{"formula": "9R-ZnS(11-20) surface", "case": "5.8 Å slab", "xc": "DFT (LDA)", "ionization potential (IP) [eV]": 6.17, "experiment": "ZnS (phase not stated): ionisation energy 7.6 eV"}
{"formula": "hexagonal RbMo3Te3(0001) surface", "sg": "P6_3/m", "case": "11.4 Å slab", "xc": "DFT-PBE", "work function Φ [eV]": 4.22}
{"formula": "Ga5AlAs6", "sg": "P3m1", "case": "neutral Ga vacancy (site 1 of 5), 48-atom cell, from the pure elements", "xc": "DFT-PBEsol", "formation enthalpy [eV]": 3.08}
{"formula": "MgZnTe2", "sg": "R3m", "case": "(11-20) surface, 8.8 Å film", "xc": "DFT-PBE", "ionization potential (IP) [eV]": 5.47}